Calculated properties

PBEsol, harmonic predicts that ThPtAl6 [P4/mmm] (element: Al) has a PBEsol frequency of the lowest zone-center optical mode (imaginary given as negative) of 58 1/cm, a highest Γ-point phonon frequency without LO-TO splitting (PBEsol) of 459 1/cm, a lowest cell-doubling zone-boundary phonon frequency from PBEsol (imaginary frequencies given as negative) of 18 1/cm, a most negative phonon frequency (PBEsol, 0 if no imaginary modes) of 0 1/cm, a PBEsol highest phonon frequency ω_max of 459 1/cm and an average phonon frequency (PBEsol) of 223 1/cm.

r²SCAN gives a hexagonal Ca₃CrS₅(112̄1) slab [P6₃/mcm] (remark: perhaps lowered by a distortion) a surface energy per unit area of 0.65 J/m^2.

r²SCAN predicts that tetragonal Ruddlesden–Popper La4310 has a D_calc of 7.23 g/cm3, a decomposition energy ΔE_d (compound minus competing phases) of 10 meV atom⁻¹, a cohesive energy of the solid of 6.10 eV per atom and a density of states at the Fermi level of 0.09 per eV per atom. Experiment gives La4Ni3O10 (Fmmm) a density of 7.16 g/cm³ (powder, 298 K, from literature cell parameters, X-ray density).

r²SCAN gives a perovskite strontium cerate(001) slab a surface energy per unit area of 0.97 J/m^2.

GGA-PBEsol gives columbite-type calcium metaniobate (temperature: 300) a phonon contribution to the thermal conductivity along c at 300 K (Peierls–Boltzmann equation, GGA-PBEsol) of 5.04 W/mK.

r²SCAN gives monoclinic SrCaPt [P2₁/c] a formation energy per atom of -0.73 eV per atom.

r²SCAN gives orthorhombic HfNb₂C₂ [Immm] a formation energy per atom of -0.74 eV per atom.

r²SCAN predicts that cubic Ba₃Bi₄O₁₂ [Im3̄m] has a shear modulus of elasticity of 74 GPa and a Young modulus of 185 GPa.

r²SCAN gives an orthorhombic Sc₃CuO(010) slab [Cmcm] a surface energy per unit area of 1.47 J/m^2.

derived from Berry phases under strain for piezoelectricity (r2SCAN, with HSE06's ε∞) predicts that tetragonal Ag₂MnSnS₄ [I4̄] has a clamped piezoelectric film sensing FoM of 5.1 GV/m.

HSE predicts that tetragonal Al₂SiTe [I4̄2d] has a net magnetic moment μ of 0.00 Bohr magnetons per atom.

r2SCAN+rVV10 gives an orthorhombic Cu₂MgSiS₄(110) slab [Pmn2₁] a surface energy per unit area of 0.53 J/m^2.